Calculated properties

Compound, Symmetry, Case, Functional, Remark, Result
monoclinic HfO2, P21/c, "interstitial N next to interstitial N, charge +2, at a 3-fold site of O, C1 symmetry, local vibrational mode: the 2nd highest of 4", PBEsol at r2SCAN's lattice, "its lab check passed, but had no case like this", harmonic vibrational frequency 1216 cm⁻¹
polar o-HfO2 with 3.12% of the cations replaced by Ba and 1.56% of the O sites left vacant as compensation, -, "+2% biaxially strained (111) film, disorder represented by a single Hf31BaO63 SQS, concerted polarization flip via Pbcm as the oxygens pass between cations from one side of their plane to the other", HSE06 on r2SCAN+rVV10 geometries, not checked against measurements, ferroelectric switching barrier 194.7 meV per formula unit